Calculated properties

Crystal; Space group; Case; Functional; Result
ordered Sc0.25Ga0.5Al0.25N; Pm, no. 6; +2% strain along [010], no Poisson relaxation; DFT (PBE); "⟨dNN⟩ 1.959 Å; distance from aluminum to the closest atom in its first coordination shell 1.896 Å; longest Al–neighbour distance in the first coordination sphere 1.972 Å"
Ta3CN2; Imm2; +3% biaxial strain in the (001) plane, other dimensions held; DFT (PBEsol); "⟨dNN⟩ 2.112 Å; distance from carbon to the closest atom in its first coordination shell 2.100 Å; longest C–neighbour distance in the first coordination sphere 2.213 Å"